Simulation summary

single Re atom on freestanding 1T-PtSe2 monolayer with two Se vacancies at nearest sites on opposite faces; r²SCAN+rVV10 (remark: not checked against measurements; may not be converged; a trap on the path costs more to leave); cross-layer diffusion barrier starting at the landing site: 0.94 eV
one Sc atom on a free-standing octahedral (1T) PtS2 monolayer missing one S atom from its upper face; r²SCAN+rVV10 (remark: not checked against measurements; from below, a trap on the path costs more to leave); E_b(top→bottom) through the sheet, referenced to the landing site: 1.66 eV; penetration barrier from below, relative to the landing site: 1.14 eV
single Ga atom on free-standing monolayer 1H-TaS2 with one S of the top layer substituted by O; rev-vdW-DF2 (remark: not checked against measurements); E_b(top→bottom) through the sheet, referenced to the landing site: 4.42 eV; penetration barrier from below, relative to the landing site: 4.37 eV
single Cd atom on freestanding 1T-HfSe2 monolayer with two Se vacancies at nearest sites on opposite faces; RPBE on r²SCAN+rVV10 geometries (remark: not checked against measurements; the empty opening is metastable); cross-layer diffusion barrier starting at the landing site: 1.47 eV; penetration barrier through the sheet from the most stable site: 1.49 eV